First-principles data

Crystal; Symmetry; Theory; Isochoric specific heat at 298 K [J/(g K)]
orthorhombic Li₂O; Pnma, #62; r²SCAN; 1.77
Rb2AuBi; Cmcm; r2SCAN+rVV10; 0.171
NASICON-type AgTi₂(PO₄)₃; -; r²SCAN; 0.607
rhombohedral AlCr₂VO₆; R3, #146; r2SCAN+U; 0.626
cubic Na₈TiAs₄; Fd-3m, #227; r²SCAN; 0.580
β-In(IO₃)₃; -; r2SCAN+rVV10; 0.389
La2NSeF; C2/m; r²SCAN; 0.288
La4Si2O7S3; I41/amd; r²SCAN; 0.377
monoclinic Ca₃(SeO₄)(TeO₃)₂; P2₁, #4; r²SCAN; 0.502
MgVO3; Pnma; r2SCAN+U; 0.756
monoclinic SrPb₂O₂Se; P2₁/m, #11; r²SCAN; 0.221
monoclinic CrCl₃; -; r2SCAN+U+rVV10; 0.567